Simulation summary

compound; space group; system; method; remark; result
the aqueous cleavage of the Si-Ge bond of Si(GeH3)(OH)2-GeH3 (a cluster model of SiGe) by OH⁻; -; 1 further explicit water, etchant at 1 mol/L, associative path; ωB97M-V/SMD//B3LYP-D4; "this method missed its lab check; the change with temperature is unreliable; with so few waters the barrier may be far off; ωB97M-V's barriers for Ge and SiGe are far above those from measured etch rates"; "activation free energy at 80 °C (largest rise from the reactants or any earlier minimum) 52.6 kJ/mol; log10 of the per-bond transition state theory rate in s⁻¹ at 80 °C in 1 M etchant 5.1"
amorphous Ga-Zn-O with Ga:Zn = 2:1; -; "O atom (bonded to 2 Ga and 1 Zn; 3.82 Å from the defect) at an O vacancy with two H 3.4 and 5.8 Å away (charge +2; as one H on metal and a hydroxyl; the missing O was bonded to 2 Ga and 1 Zn; the metals nearest to the vacant site are Ga at 1.7 Å, Ga at 2.0 Å, Zn at 2.2 Å, Ga at 3.3 Å and Zn at 3.4 Å)"; HSE06 on r2SCAN geometries; "such values missed their lab check; a learned potential made the glass; includes a lasting rearrangement of the glass"; oxygen-17 quadrupolar coupling C_Q 5.43 MHz
MoP; P-6m2; Mn migration by the interstitial mechanism; r²SCAN; not checked against measurements; "diffusion barrier along [001] 1.15 eV; activation energy for migration in three dimensions 2.11 eV; formation energy of the highest transition state for Mn migration, referenced to bulk Mn 5.25 eV"
monoclinic (P21/c) HfO2 with Ba on 6.25% of the cation sites and compensating vacancies on 3.12% of the O sites; -; clamped to the polar phase's (111) plane at 0% biaxial strain, in its own lowest orientation, one quasi-random Hf30Ba2O62 cell; HSE06 on r2SCAN+rVV10 geometries; "not checked against measurements; the monoclinic phase is strongly distorted"; "ΔE_HOMO relative to the polar Pca2_1 film, aligned at the anions -0.08 eV; E_CBM − E_CBM(polar Pca21 film), aligned at the anions -0.18 eV"
aqueous-phase reaction of HF2⁻ with Si(SiH3)F2-SiH3 (Si cluster model) that breaks the Si-Si bond; -; 2 further explicit waters, etchant at 1 mol/L, associative path; ωB97M-V/C-PCM//B3LYP-D4; "this method missed its lab check; the change with temperature is unreliable"; log10 of the per-bond transition state theory rate in s⁻¹ at 80 °C in 1 M etchant 3.4
clean TiN(100); -; "Cl atom (bonded to Ti of the surface; one of 2 alike) of reacted SOCl2 (split into OS (on Ti) and 2 × Cl (on Ti)), coverage 0.86 per nm²"; RPBE ΔSCF on r2SCAN+rVV10 geometries; "not checked against measurements; other products may be lower"; Cl 2p3/2 BE shift (after adding the work function of the surface without adsorbates, reference: Cl attached to S in SOCl2 vapor) -5.88 eV
BaTiO3 in the perovskite structure with 1 H_i and 1 Ti-site Al per 8 f.u.; -; lowest arrangement found, stress-free, space group P1, pseudocubic axes a ≤ b ≤ c; r2SCAN+rVV10; "not checked against measurements; the cell is polar, so this may be a frozen ferroelectric's response; includes local shifts around the defects"; ionic polarisation using formal charges 20.3 μC cm⁻²
Ge–O bond scission in Ge(OH)3-OGe(OH)3, a molecular model of GeO2, via acidic hydrolysis with H3O⁺ in water; -; 4 further explicit waters, etchant at 1 mol/L, associative path; ωB97M-V/SMD//B3LYP-D4; "this method missed its lab check; probably too high, as the hydronium must stay beside the bond"; "electronic part (gas phase) of the Gibbs activation barrier at 25 °C -75.1 kJ/mol; continuum solvation contribution to the Gibbs energy of activation at 25 °C 35.4 kJ/mol; zero-point correction to the Gibbs free energy barrier at 25 °C 17.9 kJ/mol; ΔH_therm contribution to ΔG‡(25 °C) -7.9 kJ/mol; entropic component of the activation free energy (−TΔS, 25 °C) 73.9 kJ/mol"
Ta(NtBu)(NEt2)3 adsorbed on bare GaAs(110); -; coverage 0.55 per nm², intact; r2SCAN+rVV10; -; "surface distortion energy 0.59 eV; adsorbate contribution to the deformation energy 0.82 eV; ΔE_int of the deformed adsorbate and slab -2.88 eV; non-local van der Waals contribution to the adsorption energy -1.05 eV"
Mo self-diffusion in bulk Mo; -; -; r²SCAN; this method missed its lab check; migration barrier of the Mo self-interstitial 0.04 eV
wurtzite GaN with Gd on 33.3% of the cation sites; -; (0001) film at 0% biaxial strain, one quasi-random Ga32Gd16N48 cell, uniform polarization reversal through the layered hexagonal structure; PBEsol; "the same calculation in r2SCAN+rVV10 missed its lab check; real films switch at far lower fields"; "Ec (intrinsic, max. path slope, forward) 28.4 MV/cm; intrinsic coercive field from max. dE/dP along the path, backward switching 28.9 MV/cm"
gaseous AsHMe; -; name: hydrido(methyl)arsenic; binary-encounter-Bethe (BEB) theory on G0W0 levels//ωB97X-D3(BJ); not checked against measurements; "total electron impact ionisation cross-section at 10 eV 0.190 Å²; total electron impact ionisation cross-section at 12 eV 0.753 Å²; total electron impact ionisation cross-section at 15 eV 1.88 Å²; total electron impact ionisation cross-section at 20 eV 3.83 Å²; total electron impact ionisation cross-section at 30 eV 6.33 Å²; total electron impact ionisation cross-section at 50 eV 7.90 Å²"
amorphous 2:1:2 indium-gallium-zinc oxide; -; "Zn atom (bonded to 4 O; 3.61 Å from the defect) at an O vacancy (charge +2; the missing O was bonded to 3 In and 1 Zn; nearest metals Zn at 2.0 Å, In at 2.2 Å, In at 2.6 Å, Zn at 2.8 Å and In at 3.2 Å)"; r²SCAN; "not checked against measurements; a learned potential made the glass; without the cell's charged background, about 0.2 eV higher per unit of positive charge; with the core hole its sign may differ"; "ΔEB(Zn 1s, initial state) with respect to the pristine-film Zn average -0.58 eV; initial-state contribution to the Zn 1s binding energy shift, referenced to the same atom with no defect present -0.18 eV"
aqueous-phase Si–Si bond scission in the SiHF2-SiH3 cluster model of Si through acid hydrolysis by H3O⁺; -; 3 further explicit waters, etchant at 1 mol/L, associative path; ωB97M-V/C-PCM//B3LYP-D4; "this method missed its lab check; probably too high, as the hydronium must stay beside the bond"; "activation free energy at 25 °C (largest rise from the reactants or any earlier minimum) 182.1 kJ/mol; log10 of the per-bond transition state theory rate in s⁻¹ at 25 °C in 1 M etchant -19.1"
GaN; -; vacancy-Sc pair (VGa–ScGa), charge -2, spin 1/2, about C1 symmetry, nucleus: Sc with 4 N at 1.94 to 2.17 Å, part of the defect, 4.59 Å from the atom with the most spin; r2SCAN on HSE06 geometries; -; spin-up minus spin-down electron count in the atom's Voronoi cell 0.001 electrons
α-cristobalite SiO2(101) surface with 4.9 single silanol groups per nm²; -; "Al atom (in CH6AlN2; bonded to N and C, and to 2 O of the surface) of the adsorbed product of the step O-AlMe2* + N2H4 → O-AlMe(NHNH2)* + CH4 (earlier: AlMe3 monomer binds at O-H and loses Me as CH4), coverage 0.61 per nm²"; PBEsol ΔSCF on r2SCAN+rVV10 geometries; "not checked against measurements; the product may have lower forms"; core-level shift (CLS) of Al 2p3/2 relative to aluminum coordinated to 3 C in the free AlMe3 molecule 0.13 eV